Hf6ZrTiN8 (Cm) was studied in vdW-DF-cx (remark: doubtful: it includes the strain energy of another functional's geometry), where its ΔE_mix vs. Imm2 Hf₃ZrN₄ and Imm2 Hf₃TiN₄ equals 3.016 meV per atom.